First-principles data

1. molybdenum [Im-3m], ordered alloy with Ta on 1 of 16 Mo sites, neutral Mo15Ta supercell, space group Pm-3m, uniaxial tension along [100], transverse stresses relaxed: r2SCAN d(Mo–Mo) (most elongated Mo–Mo bond, tensile strain ε = 0%) 3.178 Å, d(Mo–Mo) (most elongated Mo–Mo bond, tensile strain ε = 1%) 3.211 Å, d(Mo–Mo) (most elongated Mo–Mo bond, tensile strain ε = 2.5%) 3.261 Å, d(Mo–Mo) (most elongated Mo–Mo bond, tensile strain ε = 5%) 3.346 Å, d(Mo–Mo) (most elongated Mo–Mo bond, tensile strain ε = 7.5%) 3.430 Å, d(Mo–Mo) (most elongated Mo–Mo bond, tensile strain ε = 10%) 3.515 Å